Formula, Theory, Minimum interfacial distance [angstrom], Interface dipole potential step ΔV [eV]
HfN(100) deposited on KTbS2(10-11), r2SCAN+rVV10, 2.61, -0.01
NdZn(110) deposited on TiO2(101) (I4_1/amd), r2SCAN+rVV10, 2.23, -1.57